Simulation summary

DFT (r2SCAN) predicts that a Zn atom (bonded to 5 O; 3.05 Å from the defect) at interstitial H (charge -1; as H on metal; nearest metals Zn at 1.7 Å, In at 2.0 Å, Ga at 2.4 Å, Zn at 3.0 Å and Ga at 3.1 Å) in amorphous InGaZnO$_{4}$ cooled from the melt at 3 K/ps (remark: such values missed their lab check; a learned potential made the glass; usually not the lowest form at this charge) has a ⁶⁷Zn quadrupolar coupling constant C_Q of 12.3 MHz and a η (EFG) of 0.80.